Compound	Space group	System	Functional	Average nearest-neighbour interatomic distance [angstrom]	Shortest Ni–neighbor distance in the first coordination shell [angstrom]	Maximum first-shell Ni–neighbour separation r$_{max}$ [angstrom]
VNi7	Fm-3m	+3% biaxial strain in the (001) plane, other dimensions held	DFT-PBEsol	2.500	2.500	2.537